DFT results

When Hf–O scission in HfO$_2$ by NH$_2$OH(aq) (attacking atom: O, cluster model: Hf(OH)$_3$-OHf(OH)$_3$) (3 further explicit waters, etchant at 1 mol/L, a path on which the metal first binds the new group) is calculated with ωB97M-V/C-PCM//B3LYP-D4 (remark: this method missed its lab check; the change with temperature is unreliable; the metal has fewer neighbors than in many solids, so may react far more easily than its film; the metal may hold too few waters; ωB97M-V's barriers on metals are below measured ones; forms with a further bridge, which can be much lower, were left out), the per-bond log10 TST rate (rate in s⁻¹) for 1 M etchant at T = 80 °C is 3.2. When the band of the torsion of CH3 bonded to N (mixed with the motion of the slab's own bonds; 5 modes per cell) at the reacting site after the step Hf(NMe2)4 → Hf(NMe2)3* + NMe2* on clean AlN(10-10) slab (0.9 nm² cell) is calculated with HSE06-D3(BJ) (remark: not checked against measurements; this method's intensities are noisy here, and weak ones by twofold or more; the product may have lower forms; less sure, as it couples to atoms that were held), the absolute IR intensity A per cell (E-field perpendicular to the surface) is 2.6 km/mol. When Nb-doped MgZnO$_2$ (Pmc2₁) with 3.12% of the Mg sites replaced by Nb (6.6×10²⁰ cm⁻³) (ordered alloy, periodic array of neutral dopants, at the undoped r2SCAN lattice, no spin-orbit coupling) is calculated with TASK on r2SCAN geometries (remark: not checked against measurements), the minority-channel Nb d-level centroid in the conduction band, E − E$_{VBM}$ is 6.32 eV, the lower edge of the minority-spin Nb d resonance in the conduction band relative to the valence band maximum is 6.02 eV, the upper edge of the minority-spin Nb d resonance in the conduction band relative to the VBM is 6.88 eV, the degree of filling of the minority-spin niobium d impurity level lying in the conduction band is 0.0 % and the Nb site projection of the spin-minority Nb d-derived conduction-band state is 62 %. We ran ωB97M-V//ωB97X-D3(BJ) on the gas-phase dissociation Cu(nacnac)(NCMe) → Cu(NCMe) + nacnac (NCMe: acetonitrile, nacnac: N,N'-dimethyl-2,4-pentanediiminato) (remark: not checked against measurements) and found that its D_0 is 3.97 eV. When a $\mathrm{Co_{Ti}}$ center in anatase titanium(IV) oxide [I4$_1$/amd] (charge -1, spin 2, about Cs symmetry, nucleus: O with 2 Ti at 1.86 to 1.94 Å and 1 Co at 1.99 Å, 1.99 Å from the atom with the most spin, mean of 2 alike) is calculated with HSE, the Fermi contact hyperfine coupling a$_{iso}$ of ¹⁷O is -17.2 MHz, the anisotropic part b of the ¹⁷O hyperfine interaction (A∥ = a$_{iso}$ + 2b) is -2.93 MHz, the ¹⁷O NQCC is -1.78 MHz, the η is 0.35, the net unpaired spin inside the atomic Voronoi polyhedron is 0.083 electrons and the s-orbital spin population in the atom's PAW sphere is 0.008 electrons. When the reaction Ru(CH2CHCH2)2(cod)* → Ru(CH2CHCH2)(CH2CCH2)(cod)* + H* on Ru(0001) precovered with 10.1 H per nm² (1.59 nm² cell, cod: 1,5-cyclooctadiene) is calculated with RPBE//rev-vdW-DF2 (remark: the search may have missed a lower arrangement of the layer; the reactant is unbound in this method, so this means little), the intrinsic activation energy of the surface step, from the adsorbed reactant is 0.90 eV. When a C atom (bonded to 3 H and N) of intact adsorbed MeNH2 on bare TiN(100) (coverage 0.86 per nm²) is calculated with r2SCAN ΔSCF on r2SCAN+rVV10 geometries (remark: its lab check passed, but had no case like this), the C 1s BE (vs. E$_F$, one-point calibration to experiment) is 287.29 eV. When an ordered monolayer of the amine C10H6F17N (R-NH2 → RNH2*, R = 1H,1H,2H,2H-perfluorodecyl) on bare rutile SnO2(110) (2.33 molecules per nm², 1 per cell) is calculated with rev-vdW-DF2 (remark: this kind of calculation missed its lab check; sensitive to the slab's thickness; such tilts were far too large), the tilt angle of the tails relative to the surface normal is 56 degrees. When a self-supporting film (orientation (10-10), thickness 1.62 nm) of NbSi$_2$ (niobium disilicide) [P6$_2$22] (23 atomic layers, both faces Si-terminated and cut 0.66 Å above the next Si layer) is calculated with r²SCAN (remark: not checked against measurements), the formation energy per atom relative to the bulk compound at 0 K (chemical potential of excess atoms taken from silicon in the diamond structure) is 0.223 eV per atom and the 0 K surface excess energy per nominal area with a diamond-cubic silicon reservoir for off-stoichiometric atoms is 1.97 J/m2. We ran r2SCAN on HSE06 geometries on the ($\mathrm{O_{As}}$–$\mathrm{Be_{Ga}}$) defect complex in zincblende gallium monoarsenide [F-43m] (charge -1, spin 1/2, about Cs symmetry, nucleus: Ga with 4 As at 2.45 to 2.46 Å, 4.05 Å from the atom with the most spin, mean of 2 alike) (remark: this charge is never the stable one; the isotropic part lacks core polarization; in a test radical the isotropic part was over 25% off the all-electron value) and found that its A$_{iso}$(⁶⁹Ga) is 139 MHz and its Ga-69 dipolar hyperfine constant A$_{dip}$ (A∥ = A$_{iso}$ + 2A_dip) is 5.96 MHz. When a $\mathrm{Cr_{Zn}}$ center in MgZnSe$_2$ (magnesium zinc selenide) [P-4m2] (an ordered alloy) is calculated with DD-RSH-CAM (remark: less sure for a partly filled d or f shell; this method missed its lab check), the donor level (1+/0) above E$_v$ is 0.65 eV, the donor level (1+/0) below E$_c$ is 3.10 eV, the acceptor level (0/1−) above E$_v$ is 3.28 eV and the acceptor level (0/1−) below E$_c$ is 0.47 eV. When a surface Zr atom (bonded to 6 O, and to N of the adsorbate; 1.3 Å below the adsorbate-free surface's top heavy atom) beside intact adsorbed NMe3 on clean m-ZrO$_2$(-111) (coverage 0.75 per nm²) is calculated with PBEsol ΔSCF on r2SCAN+rVV10 geometries (remark: its lab check passed, but had no case like this; less sure for a transition metal in a compound), the ΔE$_B$(Zr 3d5/2) relative to the substrate line is -0.03 eV. We ran optB86b-vdW on r2SCAN geometries on Sn migration by the vacancy mechanism in NbN [P-6m2] (on N's site, paired with a vacancy of N) (remark: not checked against measurements) and found that its vacancy–solute binding energy, positive for attraction is 0.50 eV. When the band of the C-H stretch of CH bonded to two C and Ir (the higher in wavenumber of 2 such; 4 modes per cell) at the reacting site after the step RuCp2 → Ru(C5H5)* + C5H5* on Ir(111), with a quarter layer of O in fcc hollows (2×2) (1.0 nm² cell) is calculated with GGA-PBEsol (remark: not checked against measurements; the product may have lower forms), the absolute IR intensity A per cell (E-field perpendicular to the surface) is 1.3 km/mol. When a $\mathrm{Cu_{i}}$ center in monoclinic hafnium dioxide [P2$_1$/c] (charge +1) is calculated with HSE (remark: rough, as an atom is too loosely held to be harmonic), the minimum principal value of the onsite force-constant tensor Φ$_{ii}$ of the copper atom is 2.0 eV/Å², the on-site force constant of Cu along the intermediate principal axis is 11.8 eV/Å² and the on-site force constant of Cu along the stiffest direction is 16.7 eV/Å². When the reaction As-As + H2 → As-H + H-As of one molecule with one As-As bond in As$_2$Se$_3$ glass (at one 2.51 Å bond picked for a low transition state and as typical, with the attacked As bonded to 1 Se and 2 As, and the leaving As to 2 Se and 1 As at angles of 89° and 107° to the bond) is calculated with transition-state theory on r2SCAN+rVV10 (remark: not checked against measurements; a learned potential made the glass; other bonds change too; may be several orders of magnitude too high; no tunnelling or back reaction), the log10 rate coefficient (s⁻¹, molecule already at the bond, 25 °C) is -18.8 and the lg r at 25 °C (reaction frequency r per bond in s⁻¹, gas uptake equilibrated at 1 bar) is -26.2. We ran GGA-PBEsol on $\mathrm{He_{i}}$ diffusion in bixbyite scandium(III) oxide (path: the lowest for long-range travel, charge 0) (remark: not checked against measurements) and found that its diffusion barrier is 1.05 eV, its migration volume ΔV$_m$ = ∂E$_m$/∂P is 2.2 Å³, its rate of change of the diffusion barrier with equibiaxial tensile strain in the (001) plane, lowest value over orientations is -45 meV/%, its biaxial strain sensitivity of the activation energy for migration, (001) plane, tension positive, signed maximum over orientations is 5 meV/%, its (∂E$_m$/∂ε)_min over orientations, uniaxial stress along [110], tension positive is -42 meV/% and its largest (most positive) strain coefficient of the migration energy among orientations, under uniaxial tension along [110] is 11 meV/%. We ran HSE06 band edges on the r2SCAN+rVV10 line-up on the Ru/o-Hf$_{0.5}$Zr$_{0.5}$O$_2$/Ru stack in short circuit ((111)-oriented Pca2_1 film, (0001)-oriented metal) (6 cation planes thick, ordered alloy, hcp Ru strained to fit the film, abrupt single-domain model, polarization counted from cubic fluorite, with Sc in place of all the outermost cations and 1/2 O removed for each outermost cation at its top interface, polarized toward the top interface) (remark: this method missed its lab check) and found that its electron Schottky barrier height with polarization pointing away from the interface is 2.23 eV, its Schottky barrier for electrons Φ$_{Bn}$ (P toward the contact) is 2.54 eV, its p-type Schottky barrier with polarisation pointing away from the interface is 3.49 eV and its hole injection barrier at the electrode to which the polarization points is 3.17 eV. We ran HSE06-D3(BJ)//r2SCAN+rVV10 on the etch step (*Si)(*SiH)2Si(CH3) + H2O(g) → (*Si)(*SiH)Si(CH3)(OH) + *SiH2 (H2O breaking the Si-Si chain bond) on slab of Si(110) whose top-layer atoms are each capped with one H (1.25 nm² cell) (remark: its k-points omit Γ, so the gap may be too wide) and found that its calculated initial thin-slab band gap including surface states is 2.51 eV, its highest occupied level of the slab relative to the vacuum level before reaction is -5.43 eV, its vacuum-aligned LUMO level of the starting slab is -2.92 eV, its calculated energy gap E$_g$ of the thin slab with its surface states at the transition state is 2.45 eV and its calculated thin-slab band gap including surface states with the products adsorbed is 2.47 eV. When interstitial H near the interface of HfO2 on Ga-terminated GaAs(001) (0.7 Å into the amorphous HfO2 from interface 2, the lower cation-terminated (001) face of GaAs against HfO2, bonded to 1 O at charge +1, bonded to 1 O at charge -1) is calculated with TASK (remark: one site in one model; the H stays a proton, with its electrons on the stack's own atoms; the same calculation in HSE06 missed its lab check), the effective correlation energy U_eff at charge state 0 is -1.04 eV. We ran r2SCAN on HSE06 geometries on F on O's site next to Y on Al's site in alpha-Al2O3 [R-3c] (charge 0, spin 1/2, about C1 symmetry, nucleus: Al with 6 O at 1.85 to 1.98 Å, 5.41 Å from the atom with the most spin) (remark: this charge is never the stable one) and found that its ²⁷Al quadrupolar coupling constant is 2.24 MHz and its net unpaired spin inside the atomic Voronoi polyhedron is 0.005 electrons. When an O vacancy decorated with a single H in a-In-Ga-Sn-Zn-O (In:Ga:Sn:Zn = 2:1:1:2) is calculated with HISS (remark: a learned potential made the glass; not checked against measurements; some of its traps are shallow in r2SCAN, and may ionise in a larger cell; at some sites another trap is over 1 eV lower), the std. dev. of the charge-state transition level ε(+1/-1) over sites is 0.34 eV and the σ of ε(+1/-1) over sites, after any downhill hop at each charge is 0.34 eV. We ran rev-vdW-DF2 on CH$_3$CH$_2$OH on CO-precovered Mo(110) (10.7 CO/nm²) (1.12 nm² cell) and found that its minimum adsorbate–surface O–Mo distance is 2.21 angstrom, its maximum C-H bond length within the adsorbate is 1.10 angstrom, its C–C bond length in the adsorbate is 1.51 angstrom, its C–O bond distance in the adsorbate is 1.48 angstrom and its O–H bond distance in the adsorbate is 0.98 angstrom. When the band of the Si-O stretch of O bonded to Mo and Si (mixed with the Mo-O stretch of O bonded to Mo and Si; one mode per cell) at the reacting site before the step O-MoOCl3* + H2S → O-MoOCl2(SH)* + HCl (earlier: MoOCl4 binds at O-H and loses Cl as HCl) on hydroxylated α-cristobalite SiO$_2$(101) (single silanols, 4.9 OH/nm²) (1.6 nm² cell) is calculated with rev-vdW-DF2, the avg. bond length (stretching bonds) is 1.668 angstrom.